First-principles data

With WC, we obtain for ordered Na$_{0.75}$Li$_{0.25}$BC (space group P-6m2) (remark: doubtful: it includes the strain energy of another functional's geometry) a ΔE$_{mix}$ vs. P-6m2 NaBC and P-6m2 LiBC of 19.36 meV per atom.